First-principles data

1. TiSiC2 (space group P-4m2, #115): PET-OMat-S (machine-learned potential) (remark: without LO-TO splitting) highest phonon wavenumber at q = 0 (without LO–TO splitting) 731 cm-1